- HfTi₃S₂Se₄Te₂ (Cm): rev-vdW-DF2 formation energy referenced to the Pm phases of Hf₂SSe₂Te and Ti₂SSe₂Te 16.06 meV per atom
- HfTa₂Si₂ (P4/mbm), V_Si⁰, supercell size: 40 atoms, reference: pure elements: PBEsol formation enthalpy 2.8 eV
- Sr₂CaIn₄O₉ (R32): r2SCAN conduction-band effective mass 0.31 m_0
- La₄Sc₄Ge₄CN (Cmmm): PET-OMAD-S (machine-learned potential) G_VRH 40.44 GPa, E_VRH 101.3 GPa, maximum zone-centre vibrational frequency of the computational cell 535.8 cm^-1, formation energy referenced to the I4/mmm phases of La₂Sc₂Ge₂N and La₂Sc₂Ge₂C -3.331 meV per atom, Poisson's ratio (Voigt–Reuss–Hill average) 0.253, aggregate compressional wave velocity V_P 4.644 km/s